First-principles data

Sc3SiC [P4/mbm]
functional: r2SCAN
net magnetization: 0.0 μB/atom

CuPdSe2 [Pmna]
functional: r2SCAN
net magnetization: 0.0 μB/atom

GdNiZn [Pnma]
functional: r2SCAN
remark: the magnetic order is undecided
net magnetization: 0.0 μB/atom

SrBeSbH [P4/nmm]
functional: r2SCAN+rVV10
net magnetization: 0.0 μB/atom

RuRh3 [Pm-3m]
functional: r2SCAN
net magnetization: 0.0 μB/atom

AgF2 [Pbcn]
functional: r2SCAN+rVV10
net magnetization: 0.0 μB/atom

NbSeS [Pnma]
functional: r2SCAN+D4
remark: the magnetic order is undecided
net magnetization: 0.3 μB/atom

fcc Cu
functional: PBEsol
net magnetization: 0.0 μB/atom